DFT results

Formula & Theory & Remark & Result \\
\hline
Ti(N(CH3)2)4 adsorbed on Si-terminated C54-TiSi2(111) & rev-vdW-DF2 & - & d$_{min}$(Ti–Si), adsorbate Ti to surface Si 2.94 Å; d$_{min}$(Ti_ads-Ti_surf) 3.18 Å; d$_{min}$(N–Si), adsorbate N to surface Si 1.86 Å; max. Ti-N bond length (adsorbate) 2.31 Å; max. C-N bond length (adsorbate) 1.48 Å \\
Ti(cyclo[CCHCHCHCH])Cl3 adsorbed on Si-terminated TiSi(210) (axes b < c < a) & rev-vdW-DF2 & a bond is so stretched that an adsorbate may be little more than its pieces & d$_{min}$(Ti–Si), adsorbate Ti to surface Si 2.46 Å; d$_{min}$(Ti_ads-Ti_surf) 2.94 Å; d$_{min}$(C–Si), adsorbate C to surface Si 1.91 Å; d$_{min}$(C–Ti), adsorbate C to surface Ti 2.35 Å; d$_{min}$(Cl–Ti), adsorbate Cl to surface Ti 2.48 Å; r$_{max}$(C–C), adsorbate-internal bonds 1.45 Å \\
Ti(CH3CH(CH3)O)2 adsorbed on Si/Ti-terminated Ti5Si3(0001) & rev-vdW-DF2 & the program warned about an electronic state & d$_{min}$(Ti–Si), adsorbate Ti to surface Si 2.57 Å; d$_{min}$(Ti_ads-Ti_surf) 2.61 Å; d$_{min}$(O–Ti), adsorbate O to surface Ti 2.03 Å; C-C bond length of the adsorbed species 1.52 Å; intramolecular Ti–O bond length of the adsorbed species 2.00 Å; intramolecular C–O bond length of the adsorbed species 1.45 Å \\